First-principles data

compound, space group, system, theory, remark, result
Cu2CdGeS2Se2, "C2, no. 5", -, PBEsol, without LO-TO splitting, highest zone-center phonon 350 cm-1
AgInSTe, "Cc, no. 9", -, r²SCAN+SOC, -, electron effective mass 0.09 m_e
Sr2SiSe5, Cm, on the lattice of Ba2SiSe5, PBEsol, -, lowest optical phonon at the zone centre (negative if imaginary) 26.61 cm⁻¹
Zr2N2Se, "P6_3/mmc, no. 194", biaxially strained by +1% in the (0001) plane, r²SCAN, -, "energy relative to the unstrained cell 3.102 meV/atom; mean in-plane stress, positive in tension 3.164 GPa"
BaCdOSe, P63mc, -0.75% biaxial strain in the (0001) plane, r²SCAN+D4, -, "energy relative to the unstrained cell 0.849 meV/atom; mean in-plane stress, positive in tension -0.722 GPa"
YRhAuCu, "Pmmm, no. 47", -, optB88-vdW, -, density of states within about 0.2 eV of the Fermi level 0.141 states/eV per atom
rhombohedral potassium niobium oxide, "R3m, no. 160", "(11-20) biaxial strain, ε∥ = +2.4%, ε⊥ = 0", AM05, -, "energy relative to the unstrained cell 12.30 meV/atom; mean in-plane stress, positive in tension 5.774 GPa"
CdPbTeO6, "P312, no. 149", using the CdSnTeO6 cell parameters, HSE06, -, lowest optical phonon at the zone centre (negative if imaginary) 66.60 cm⁻¹